First-principles data

InNbO4 (Cmmm) by DFT-LDA → directionally averaged hole effective mass (harmonic mean) 1.835 m₀
Ga2Al2PAs3 (Cm), -2% uniaxial strain along [100] by PBE+D4 → cell volume per atom 22 Å³/atom
Co2NiSn2S2 (C2/m), -0.75% biaxial strain in the (001) plane by DFT (PBE) → cell volume per atom 16 Å³/atom
full-Heusler Li2NaSb (Fm-3m) by DFT (PBEsol) → cell volume per atom 20 Å³/atom
InP, +1% uniaxial strain along [111] by r²SCAN+rVV10 → electron effective mass m* 0.08 m₀; vs experimental value: unstrained InP (F-43m): electron mass = 0.08 m_e (300 K)
LiAu2CuSe2 (P-6m2), on the lattice of LiAg2CuSe2 by r2SCAN meta-GGA (remark: doubtful) → N(E) within ~0.2 eV of EF 0.116 states/eV per atom
In4PAsSb2 (R3m) by PET-OMat-S (machine-learned potential) → compression modulus 42 GPa
CuPt-ordered InGaAs2 (R3m), -1.2% biaxial strain in the (0001) plane by PET-OMat-S (machine-learned potential) → cell volume per atom 26 Å³/atom
BaPbZr2O6 (Pmm2), +3% uniaxial strain along [001] by DFT-LDA (remark: doubtful) → ⟨dNN⟩ 2.141 Å
Y2InGaO6 (P-6m2), +1.2% shear strain between [11-20] and [0001] by DFT-LDA → electron effective mass m* 0.36 m₀
Ru2B3 (P63/mmc) by PET-MAD-S 1.6 (machine-learned potential) → min. optical phonon freq. at Γ (imag. as negative) 106.8 cm⁻¹
rock-salt CsF by GW (G0W0 from PBE) → computed Eg 8.3 eV; vs experimental value: band gap = 10.0 eV